At the r2SCAN+rVV10 with HSE06 band edges level, P63/mmc InGaO3(0001) on R-3 CrBr3(0001) shows a VBO (InGaO₃ relative to CrBr₃) of -2.62 eV and a CBO (InGaO₃ relative to CrBr₃) of -2.32 eV.
At the r2SCAN+rVV10 with HSE06 band edges level, tetragonal lanthanum fluorosulfide (001) deposited on cubic aluminum phosphide (110) shows a VBO (LaSF relative to AlP) of -0.879 eV and a CBO (LaSF relative to AlP) of -0.791 eV.
At the r2SCAN+rVV10 with HSE06 band edges level, trigonal CaCd₂P₂(0001) deposited on cubic silicon(111) shows a VBO (CaCd₂P₂ relative to Si) of -0.0531 eV and a CBO (CaCd₂P₂ relative to Si) of 0.450 eV.
According to r2SCAN+rVV10 with HSE06 band edges, cubic sodium iodide (100) deposited on orthorhombic barium iodide (001) has a VBO (NaI relative to BaI₂) of -0.285 eV and a CBO (NaI relative to BaI₂) of 0.287 eV.
According to r2SCAN+rVV10 with HSE06 band edges, cubic rubidium auride (110) deposited on tetragonal magnesium fluoride (100) has a VBO (RbAu relative to MgF₂) of 7.79 eV and a CBO (RbAu relative to MgF₂) of -1.66 eV.
At the r2SCAN+rVV10 with HSE06 band edges level, trigonal hafnium disulfide (0001) deposited on rhombohedral potassium nitrate (112̄0) shows a VBO (HfS₂ relative to KNO₃) of 0.786 eV and a CBO (HfS₂ relative to KNO₃) of -2.42 eV.
According to r2SCAN+rVV10 with HSE06 band edges, tetragonal xenon difluoride (101) deposited on trigonal silica(101̄0) has a VBO (XeF₂ relative to SiO₂) of 1.64 eV and a CBO (XeF₂ relative to SiO₂) of -2.34 eV.
According to r2SCAN+rVV10 with HSE06 band edges, P42/mnm MgF2(110) on F-43m TiPtGe(110) has a VBO (MgF₂ relative to TiPtGe) of -6.63 eV and a CBO (MgF₂ relative to TiPtGe) of 1.49 eV.